Simulation summary

When ScTiB4 [P6/mmm] is calculated with r2SCAN+rVV10, the shear modulus is 242 GPa and the Young's modulus is 536 GPa.
When InP (phase not stated) is measured, the thermal conductivity is 0.68 W/(cm K) (substrate, typical value). We ran r²SCAN on wurtzite indium monophosphide [P6_3mc, hexagonal] and found that its lattice thermal conductivity along a at 300 K by the Boltzmann equation in r2SCAN is 62.48 W/(m K), its lattice thermal conductivity along b at 300 K by the Boltzmann equation in r2SCAN is 62.48 W/(m K), its lattice thermal conductivity along c at 300 K by the Boltzmann equation in r2SCAN is 63.66 W/(m K), its free path beyond which half of the heat is carried at 300 K by the Boltzmann equation in r2SCAN is 604.9 nm, its mean lattice thermal conductivity with one isotope of each element at 300 K by the Boltzmann equation in r2SCAN is 63.29 W/(m K) and its share of the heat-carrying phonons' scattering that is by four-phonon collisions at 300 K by the Boltzmann equation in r2SCAN is 31.5 %.
We ran r2SCAN+rVV10 on Zr2BBr2 [R-3m, rhombohedral] and found that its density is 5.56 g/cm³, its energy above competing phases is -63 meV/atom, its cohesive energy is 5.57 eV/atom and its states at Fermi level is 0.24 per eV per atom.
When Ti5In2Sn [I4/mmm, tetragonal] is calculated with r2SCAN, from the optical spectrum, the plasma energy of the free electrons is 2.00 eV.